Computed values

[r2SCAN+rVV10] Cs2LaBiS4 in P2/m: average QTAIM charge of Cs = 0.79 e, average QTAIM charge of La = 1.92 e, average QTAIM charge of Bi = 1.38 e, average QTAIM charge of S = -1.22 e
[r2SCAN+rVV10] La6SnAs2Se3 in C2/m: average QTAIM charge of La = 1.60 e, average QTAIM charge of Sn = -1.74 e, average QTAIM charge of As = -1.77 e, average QTAIM charge of Se = -1.43 e
[r²SCAN] SrNiCu3 in Cmcm: average QTAIM charge of Sr = 1.29 e, average QTAIM charge of Ni = -0.32 e, average QTAIM charge of Cu = -0.32 e
[r²SCAN] V2Rh5Pt in Amm2: average QTAIM charge of V = 1.31 e, average QTAIM charge of Rh = -0.37 e, average QTAIM charge of Pt = -0.77 e